DFT results

formula, symmetry, method, atomic volume [Å3/atom]
Zn2Cd3CaN2As2, "Pm, No. 6", r2SCAN meta-GGA, 18.2